Calculated properties

Within r²SCAN, SnCo<sub>10</sub>B<sub>3</sub> [Fm-3m, cubic] is found to have a crystal density of 8.59 g/cm³, an E<sub>compound</sub> − E<sub>competing</sub> phases of 81 meV atom⁻¹, a cohesive energy (E<sub>coh</sub>) of 4.98 eV per atom and a density of states at the Fermi energy of 0.96 per eV per atom. CdAgLaAs<sub>2</sub> [P3m1, trigonal] was studied in r²SCAN, where its shear modulus G equals 30 GPa and its modulus of elasticity equals 79 GPa. Within band alignment (HSE06, as a correction to r2SCAN+rVV10), a (10-10)-oriented gamma-In<sub>2</sub>Se<sub>3</sub> surface [P6<sub>1</sub>, hexagonal] (remark: a learned potential puts a cut that couldn't be used 0.12 J/m² lower) is found to have a lowest carrier injection barrier from CdTe calculated with the HSE06 hybrid functional of -0.20 eV, a VBO for holes coming from CdTe (HSE06, most stable face) of 0.59 eV and an electron injection barrier from CdTe at the most stable face (HSE06) of -0.20 eV. CoCu<sub>2</sub>HoBa<sub>2</sub>O<sub>7</sub> [Pmmm, orthorhombic] was studied in r2SCAN+U (remark: 4f levels left out), where its calculated band-gap energy equals 0.1 eV. An interstitial H atom in CaLiN [Pnma, orthorhombic] was studied in the study of a defect in HSE06 (with r2SCAN+rVV10's lattice and size correction), where its HSE06 defect acceptor level above the VBM equals 1.91 eV, its deepest defect level from the nearest band edge (HSE06) equals 0.53 eV, its HSE06 donor level of H<sub>i</sub> below the conduction band minimum equals 0.53 eV and its formation energy of interstitial H⁺ at the valence band maximum (HSE06, relative to H<sub>2</sub> gas) equals -1.09 eV. A Cl-for-Se substitution in Sb<sub>2</sub>Se<sub>2</sub>S [R-3m, rhombohedral] was studied in the study of a defect (r2SCAN+rVV10, against HSE06's band edges), where its defect formation energy (DFE) with E<sub>F</sub> at the center of the band gap, under defect-favoring growth conditions equals 0.32 eV. LiLaSb [P63/mmc] was studied in r2SCAN+rVV10, where its crystal density equals 5.73 g/cm³, its E<sub>compound</sub> − E<sub>competing</sub> phases equals 6 meV atom⁻¹, its cohesive energy (E<sub>coh</sub>) equals 3.95 eV per atom and its density of states at the Fermi energy equals 0.46 per eV per atom. Within r2SCAN+rVV10, the (10-10) surface of Hf3O [R-3c] is found to have a specific surface energy of 2.4 J m⁻².